With r2SCAN, harmonic, we obtain for CoNiSb2 (P-3m1) (element: Sb) a 1D u_rms(Sb) at 298 K (r2SCAN) of 0.069 Å.

With r2SCAN, harmonic, we obtain for RuSbSc (Pnma) (element: Sb) a 1D u_rms(Sb) at 298 K (r2SCAN) of 0.072 Å.